Calculated properties

compound	symmetry	system	functional	remark	result
perovskite superlattice with SrTiO3 and BaTiO3 layered parallel to the (111) plane	-	2 and 2 cation planes in turn, stress-free, space group Cm	r2SCAN+rVV10	not checked against measurements	mean distance between strontium and its coordinating neighbours 2.769 Å; shortest Sr bond length 2.678 Å; effective number of nearest neighbors around Sr 11.8; maximum atomic displacement of Sr relative to its ideal position 0.11 Å; mean distance between barium and its coordinating neighbours 2.808 Å; shortest Ba bond length 2.753 Å
S at a Σ3(110) twist GB in bcc Mo	-	0.84 nm² per solute atom	DFT-r2SCAN	not checked against measurements	solute energy at the fracture surface, left in place after cleavage, relative to substitutional solution in bulk Mo (negative = segregates) -3.23 eV
AlH2(N(CH3)2) adsorbed on Al-terminated θ-CuAl2(001)	-	-	detailed balance with unit sticking on r2SCAN+rVV10//rev-vdW-DF2	the same calculation in rev-vdW-DF2 missed its lab check on binding energies; some starts fell apart, so it may be short-lived	log10 of the desorption rate constant in s⁻¹ at 200 °C -8.4; log10 of the desorption rate constant in s⁻¹ at 300 °C -3.8; log10 of the desorption rate constant in s⁻¹ at 400 °C -0.6
ZrO2 (Pca2₁)	-	biaxially strained (-3%) (101) film, monodomain state, direction 1 the long axis and direction 3 the polar axis, with P measured from fluorite	DFT (LDA)	not checked against measurements	substrate-clamped piezoelectric constant d33,f in the out-of-plane direction -6.61 pm/V
HCl/Si(100) at a coverage of 6.8 HCl per nm², starting from the clean p(2×2) buckled-dimer surface	-	removal of one surface atom as SiCl3(g), A = 1.18 nm² per surface cell	rev-vdW-DF2//r2SCAN+rVV10	not checked against measurements; a rebuilt layer, which a real surface needn't reach; an upper bound	energy required for removal at the least strongly held site found, any ligands being taken from the surface 3.12 eV
amorphous In-Zn-O with In:Zn = 1:1	-	In atom (neighbours O at 2.09, 2.15, 2.20, 2.28 and 2.35 Å; H at 1.97 Å; nearest metal In at 3.36 Å; 1.97 Å from the defect) at an O vacancy holding one H (charge +1; as H on metal; the missing O was bonded to 4 In; nearest metals In at 2.1 Å, In at 2.1 Å, In at 2.4 Å, In at 2.5 Å and In at 3.6 Å)	LAK on r2SCAN geometries	such values missed their lab check, which had only other elements; a learned potential made the glass	¹¹⁵In quadrupolar coupling constant C_Q 197 MHz; asymmetry parameter of the nuclear quadrupole interaction 0.71
AlH2(N(CH3)2) adsorbed on Al-terminated γ-TiAl(110)	-	-	r2SCAN+rVV10//rev-vdW-DF2	the same calculation in rev-vdW-DF2 missed its lab check on binding energies; the slab's lower magnetic state isn't used	harmonic free energy of adsorption at 10 Pa and 200 °C -1.15 eV; harmonic free energy of adsorption at 10 Pa and 300 °C -0.87 eV; harmonic free energy of adsorption at 10 Pa and 400 °C -0.60 eV
the gas-phase reaction Al(CH3CH(CH2)CH3)2(N(CH3)2) → Al(CH3CH(CH2)CH3)(N(CH3)2)(CH3) + CH3CHCH2	-	-	CCSD(T)//PBE0-D3(BJ)	not checked against measurements	ΔH_298K of reaction 77.1 kJ/mol
acid-assisted Si–F hydrolysis of Si(OH)F2-F in water (acid: H3O⁺)	-	1 M etchant, 3 more waters treated explicitly, associative channel	LC-ωPBE-D3(BJ)/SMD//B3LYP-D4	this method missed its lab check; the change with temperature is unreliable; probably too high, as the hydronium must stay beside the bond	log10 of the pseudo-first-order Eyring rate constant per bond in s⁻¹ at 80 °C and 1 mol/L etchant -0.3; log10 of the pseudo-first-order Eyring rate constant per bond in s⁻¹ at 160 °C and 1 mol/L etchant 0.2
gas-phase reaction GeH2Me2 → GeHMe2 + H	-	-	PBE0-D3(BJ)	-	r(Ge-H), leaving ligand, reactant geometry 1.535 Å; total Wiberg-Mayer bond index to the leaving ligand 0.95; relaxed force constant (1/compliance constant) of the scissile bond 260 N/m; q_Bader(LG), reactant (LG = leaving group) -0.37 e; electronic bond dissociation energy without fragment relaxation 361 kJ/mol
polar orthorhombic (Pca21) ZrO2 with Sc on 6.25% of the cation sites and compensating vacancies on 1.56% of the O sites	-	ε = 0% (biaxial), (001) film, Zr30Sc2O63 SQS supercell, uniform P reversal, spacer and polar layers trading places	DFT (LDA)	the same calculation in r2SCAN+rVV10 missed its lab check; real films switch at far lower fields	intrinsic coercive field from the maximum slope of the switching path, forward 7.9 MV/cm; intrinsic switching field from the maximum slope of the energy path, backward 6.5 MV/cm
amorphous In-Ga-Zn-O (In:Ga:Zn = 2:1:3)	-	Zn atom (neighbours O at 1.88, 1.91, 1.94 and 2.12 Å; nearest metal Ga at 2.88 Å; 2.39 Å from the defect) at interstitial H (charge +1; as a hydroxyl; nearest metals Zn at 2.4 Å, Zn at 2.4 Å, In at 2.7 Å, In at 2.8 Å and In at 2.8 Å)	LAK on r2SCAN geometries	such values missed their lab check; a learned potential made the glass	QCC C_Q for Zn-67 -24.3 MHz; asymmetry parameter of the nuclear quadrupole interaction 0.87
initially bare Si0.5Ge0.5(100), with buckled dimers (p(2×2)), after adsorbing 3.3 HCl per nm²	-	A = 1.23 nm² per surface cell	r2SCAN+rVV10	from a provisional projection; one random arrangement of the alloy	mean ICOHP of the intact back bonds to Ge, Si before the modification (surface Ge bonded to 1 H of the added atoms) -4.74 eV; mean ICOHP of the intact back bonds to Ge, Si after the modification (surface Ge bonded to 1 H of the added atoms) -5.14 eV
Ru(EtCp)(dmpd) adsorbed on Ru(0001) precovered with 5.0 H per nm²	-	1.59 nm² cell, dmpd: 2,4-dimethylpentadienyl	RPBE//rev-vdW-DF2	the same calculation in rev-vdW-DF2 missed its lab check on clean surfaces; the search may have missed a lower arrangement of the layer	adsorption energy E_ads (negative = bound) 0.60 eV; change in adsorbate binding energy from the clean surface (positive = weakened, negative = strengthened) -0.02 eV
one added water molecule (whole or as two hydroxyls) in amorphous In-Zn oxide (In:Zn = 1:3)	-	at a site beside a void where it rests at charge 0 as two hydroxyls, with O bonded to Zn at 2.05 Å, Zn at 2.10 Å, In at 2.15 Å, and O bonded to Zn at 2.04 Å, Zn at 2.08 Å, Zn at 2.10 Å, Fermi level at the conduction band minimum, against water vapour	HISS	a learned potential made the glass; not checked against measurements, and a related check on crystals missed; without dispersion; one site in one model	defect formation energy, q = 0 -0.82 eV
LiNbO3-type LiTaO3	-	P_Li	DD-RSH-CAM	-	(4+/2+) CTL above the VBM 4.46 eV; (4+/2+) CTL below the CBM 2.16 eV
an isolated pair of neutral Zn and Tl atoms	-	lowest electronic state found, spin-unrestricted	scalar-relativistic r2SCAN	-	number of excess majority-spin electrons at a distance of 1.5 Å 1; number of excess majority-spin electrons at a distance of 1.6 Å 1; number of excess majority-spin electrons at a distance of 1.8 Å 1; number of excess majority-spin electrons at a distance of 2 Å 1; number of excess majority-spin electrons at a distance of 2.2 Å 1; number of excess majority-spin electrons at a distance of 2.4 Å 1
gas-phase reaction Ru(CH2CHCHCH2)(PhEt) → Ru(CH2CHCHCH2) + PhEt	-	PhEt: ethylbenzene	optB88-vdW//PBE0-D3(BJ)	not checked against measurements	ΔH_298K of reaction 294.8 kJ/mol
isolated C⁰–Ne⁰ atom pair	-	spin-polarized (unrestricted), lowest state found	scalar-relativistic r2SCAN	-	number of excess majority-spin electrons at a distance of 2.4 Å 2
an isolated pair of neutral O and Na atoms	-	lowest electronic state found, the interaction energy over the bare nuclei's repulsion	scalar-relativistic r2SCAN	not checked against measurements	φ(r = 0.3 Å) 0.224; φ(r = 0.35 Å) 0.181; φ(r = 0.4 Å) 0.146; φ(r = 0.45 Å) 0.117; φ(r = 0.5 Å) 0.0945; φ(r = 0.6 Å) 0.0621
clean copper (111) surface	-	reaction MoCp2H2 → C10H11Mo* + H* (by C-H scission; MoCp2H2 = bis(cyclopentadienyl)dihydridomolybdenum), slab cell with a surface area of 0.88 nm²	rev-vdW-DF2//r2SCAN+rVV10	r2SCAN+rVV10 missed its lab check on barriers	activation energy from the adsorbed state 0.82 eV; E_TS relative to the separated reactants -0.27 eV
W(NtBu)2(NMe2)2 adsorbed on amorphous InGaZnO4 with 6.9 OH per nm²	-	coverage 0.43 per nm², intact	r2SCAN+rVV10	partly dissociated, with a bond stretched by over 18%; one small patch, and a learned potential made the glass; the surface is metastable, as it has a lower form; a bond of the surface opens	distortion energy of the surface on adsorption 1.96 eV; adsorbate contribution to the deformation energy 2.60 eV; interaction energy of the deformed adsorbate and surface -6.76 eV; change in nonlocal dispersion energy on adsorption -0.93 eV
CoSi2	Fm-3m	free-standing 0.61 nm thick (111) film, 6 atomic layers, both faces Si-terminated and cut 0.77 Å above the next Co layer, with 8.2 N atoms/nm² adsorbed in an ordered layer on the top face, 300 K, current along [10-1]	DFT-r2SCAN	not checked against measurements; the adsorbed layer is unstable against desorbing as molecules	conductance per unit width in the ballistic limit 5.11 G₀/nm; specific ballistic conductance G_b/A 0.645 ×10¹⁵ S/m²; ratio of ballistic conductance per cross-sectional area to that of the bulk 0.808; σ/σ_bulk (same constant τ) 0.409; G_bal/G_bal,clean along the same crystal direction 0.607
InP	-	Ge_P, charge -1, defect conc. 1E20 cm-3, w/o free-carrier scattering	r2SCAN + T-matrix and Boltzmann transport	this method missed its lab check on dopants that give free carriers; the defect's scattering is probably a little low	lattice contribution to thermal conductivity at 300 K including boundary scattering with L_b = 20 nm 4.25 W/(m K); lattice contribution to thermal conductivity at 300 K including boundary scattering with L_b = 100 nm 10.3 W/(m K); lattice contribution to thermal conductivity at 300 K including boundary scattering with L_b = 1000 nm 22.5 W/(m K)
Pt2Al3	P-3m1, trigonal	C_i	RPBE	not checked against measurements	formation energy above that of the most favorable C site, at the Pt-rich extreme where the formation energy of a native defect falls to zero 0.00 eV; formation energy above that of the most favorable C site, at the Al-rich extreme where the formation energy of a native defect falls to zero 1.52 eV; relative formation energy of C (most stable site = 0) at chemical potentials midway between the two limits 0.35 eV
a free-standing (001) film of 6 cation layers cut from θ (C2/m) Al2O3	-	indexed on a 11.8 × 2.9 × 5.6 Å cell, 2×1 cell, with 2 HF taken up on each face per 34 Å² cell	r2SCAN+rVV10	not checked against measurements	surface stress along the 5.81 Å cell edge (tensile positive) -1.13 N/m; tension-positive surface stress at right angles to the cell's 5.81 Å side -0.41 N/m; absolute shear surface stress along the 5.81 Å lattice vector 0.02 N/m
reaction Ir(acac)(CO)2(g) + AlH(CH3)2(g) → IrAl(s) + CH3C(O)CHCCH2(g) + 1/3 CH3CCH(g) + 3 CO(g) + 10/3 H2(g)	-	acac: acetylacetonate	CCSD(T) with measured sublimation enthalpies and rev-vdW-DF2's formation energy of the solid	-	reaction enthalpy at 298 K 2.58 eV
conversion of N2H4* and Cl* to NH2NH* and HCl* on the mixed Mo–N termination of β-Mo2N(001)	-	-	harmonic transition-state theory on RPBE//rev-vdW-DF2	a lower minimum lies just before the saddle; no saddle, and the path may rise further	log₁₀(k_1/s⁻¹), forward step, per site with θ = 1 for each adsorbed reactant, T = 200 °C 0.7; log₁₀(k_1/s⁻¹), forward step, per site with θ = 1 for each adsorbed reactant, T = 300 °C 3.1; log₁₀(k_1/s⁻¹), forward step, per site with θ = 1 for each adsorbed reactant, T = 400 °C 4.8
CaF2	Fm-3m, cubic	O_F–V_Ca pair, ground-state structure at each charge state q	DFT-r2SCAN	the supercell may bias an open shell's anisotropy; not checked against measurements	minimum dE_f/dε over defect orientations for biaxial tensile strain in the (001) plane, q = -2, E_F at the VBM -149 meV/%; upper bound over defect orientations of the formation energy change per unit tensile biaxial strain in the (001) plane, charge -2, Fermi level at VBM -149 meV/%; strain derivative of the defect formation energy for uniaxial stress along [110] (tensile strain positive), charge state -2, E_F at the VBM, minimum over defect orientations -40 meV/%; maximum strain derivative of the defect formation energy over orientations, uniaxial tension along [110], charge state -2, Fermi level at the VBM -39 meV/%
amorphous In-Ga oxide (In:Ga = 1:1)	-	O atom (bonded to 2 In and 1 Ga; 3.46 Å from the defect) at an O vacancy holding one H (charge -1; as H on metal; the missing O was bonded to 3 In and 1 Ga; nearest metals Ga at 1.7 Å, In at 1.8 Å, In at 2.5 Å, Ga at 3.6 Å and Ga at 3.7 Å)	DFT-r2SCAN	not checked against measurements; a learned potential made the glass; metals trap two of the electrons, and in HSE06 such forms are almost never as stable as charge +1; without the cell's charged background, about 0.2 eV higher per unit of positive charge; with the core hole its sign may differ	initial-state O 1s core-level shift (CLS) from the mean O binding energy in the defect-free film -0.44 eV; initial-state O 1s core-level shift (CLS) from the same atom's binding energy in the pristine structure -0.28 eV
monoclinic HfO2	P21/c	As on O's site, charge +2, spin 1/2, on the O site with 3 Hf at a mean 2.08 Å, about C1 symmetry, nucleus: As with 1 O at 1.91 Å and 3 Hf at 2.56 to 2.83 Å, part of the defect and with the most spin	DD-PBE0 on HSE06 geometries	this charge is never the stable one; the isotropic part lacks core polarization	isotropic part of the ⁷⁵As hyperfine interaction 174 MHz; axial hyperfine interaction parameter b for ⁷⁵As (where A∥ = a + 2b) 211 MHz
gas-phase protolysis Al(CH3CH(CH3)O)(CH3)2 + HCl → Al(CH3CH(CH3)O)(CH3)Cl + CH4	-	-	transition-state theory with Eckart tunneling on PBE0-D3(BJ)//ωB97X-D3(BJ)	the same calculation in ωB97M-V missed its lab check on rates	common logarithm of the high-pressure limiting rate coefficient in cm³ molecule⁻¹ s⁻¹ at 100 °C -13.7; common logarithm of the high-pressure limiting rate coefficient in cm³ molecule⁻¹ s⁻¹ at 200 °C -13.8; common logarithm of the high-pressure limiting rate coefficient in cm³ molecule⁻¹ s⁻¹ at 300 °C -13.8; common logarithm of the high-pressure limiting rate coefficient in cm³ molecule⁻¹ s⁻¹ at 400 °C -13.7